- Mg8Si3Ge [Pm-3m]: DFT (r2SCAN) average electron effective mass 0.23 m_0
- Sr2Pb4I11Br [Pm, monoclinic]: r2SCAN+rVV10 average electron effective mass 0.38 m_0